ordered LiCl₀.₇₅Br₀.₂₅ [Cmmm]
functional: DFT-LDA
theoretical band gap: 5.10 eV